First-principles data

Within r²SCAN+rVV10, CF4 adsorbed on amorphous HfO2 with 6.7 OH per nm² (coverage 0.84 per nm², intact) (remark: one small patch, and a learned potential made the glass) is found to have a closest bonding distance of adsorbate F to surface Hf of 2.94 Å and a maximum change in C–F bond length upon adsorption of 0.008 Å.